Calculated properties

Within HSE06, Pt_{Cu} in VAu6Cu intermetallic (Pmmm) (1 in every 4 substituted) (remark: doubtful: it includes the strain energy of another functional's geometry) is found to have a substitution energy of 0.04 eV.
FrRbSb3 (francium rubidium antimonide) (Fmmm) was studied in SG4 (remark: doubtful: it relaxed to a cell whose proportions differ from the given one's by over 8%), where its calculated gap between filled and empty levels equals 0.000 eV.
Cu substituting for Ni in MgNi2P2 (I4/mmm) (1 in 10) was studied in HSE06, where its density of states within about 0.4 eV of the Fermi level equals 0.277 states/eV per atom.
a (0 1 0)-oriented Ga3PAs2 surface (Cmc21) (10.2 Å thick) was studied in PBEsol, where its ionization potential equals 4.90 eV.
Within r2SCAN+D3(BJ)-ATM, a sheet of BiSeBr (remark: doubtful) is found to have an electron affinity of 4.48 eV.
PdAsS (P213) was studied in HSE03, where its density of states within about 0.4 eV of the Fermi level equals 0.379 states/eV per atom.
Within PBEsol, Se_{Cl} (site 1 of 2) in Na2CaGeCl6 (R3) (1 in every 24 substituted) is found to have a net spin moment of the cell of 1 μB and a largest spin moment on one atom of 0.234 μB.
Within rev-vdW-DF2+U, SrAgCuGe2 (F222) is found to have a density of states within about 0.4 eV of the Fermi level of 0.337 states/eV per atom.